Calculated properties

| compound | case | functional | remark | thermochemical threshold Eth(0 K) [eV] |
|---|---|---|---|---|
| the gas-phase ion-pair formation e⁻ + Ru(dmbd)(CO)3 → Ru(CO)3⁻ + dmbd⁺ + e⁻ | dmbd: 2,3-dimethylbutadiene | B2GP-PLYP-D3(BJ)//ωB97X-D3(BJ) | not checked against measurements | 9.52 |
| gas-phase dissociative electron attachment e⁻ + mmp → CH3OCH2C(O)CH3 + CH3⁻ | parent molecule: 1-methoxy-2-methyl-2-propoxyl radical | ωB97M-V//ωB97X-D3(BJ) | not checked against measurements | 0.18 |
| gas-phase dissociative ionization e⁻ + RuCp(dmpd) → Ru(dmpd) + Cp⁺ + 2 e⁻ | dmpd: 2,4-dimethylpentadienyl | r2SCAN-D4//ωB97X-D3(BJ) | not checked against measurements | 13.40 |
| gas-phase dissociative electron attachment e⁻ + AsH2Me → AsHMe + H⁻ | - | PBE0-D3(BJ)//ωB97X-D3(BJ) | not checked against measurements | 2.40 |
| gas-phase ion-pair formation e⁻ + PMe2(NHMe) → PMe2⁻ + NHMe⁺ (rearranged) + e⁻ | - | ωB97M-V//ωB97X-D3(BJ) | not checked against measurements | 8.58 |
| dissociative (e,2e) reaction of gas-phase AlCl2(PH3) leading to neutral AlCl(PH3) and the Cl⁺ ion | - | PBE0-D3(BJ)//ωB97X-D3(BJ) | not checked against measurements | 16.53 |
| gas-phase dissociative electron attachment e⁻ + RhCp(CNMe) → RhCp⁻ + CNMe | CNMe: methyl isocyanide | PBE0-D3(BJ)//ωB97X-D3(BJ) | not checked against measurements; a ground state's spin is unsure | 1.36 |
| gas-phase dissociative ionization e⁻ + SiH3(iPr-amd) → SiH2(iPr-amd)⁺ + H + 2 e⁻ | iPr-amd: N,N'-diisopropylacetamidinato | PBE0-D3(BJ)//ωB97X-D3(BJ) | not checked against measurements | 7.79 |
| dissociative (e,2e) reaction of gas-phase SnCl3I leading to neutral SnCl2I and the Cl⁺ ion | - | r2SCAN-D4//ωB97X-D3(BJ) | not checked against measurements | 16.42 |
| gas-phase dissociative electron attachment e⁻ + W(OMe)3 → W(OMe)2 + OCH3⁻ | - | B2GP-PLYP-D3(BJ)//ωB97X-D3(BJ) | not checked against measurements; a ground state's spin is unsure | 2.18 |
| gas-phase dissociative ionization e⁻ + SiMe2(NEtMe) → SiMe2⁺ + NEtMe + 2 e⁻ | - | B2GP-PLYP-D3(BJ)//ωB97X-D3(BJ) | not checked against measurements | 10.57 |
| the gas-phase ion-pair formation e⁻ + Si(SiH3)Cl → Si(SiH3)⁺ + Cl⁻ + e⁻ | - | ωB97M-V//ωB97X-D3(BJ) | not checked against measurements | 8.30 |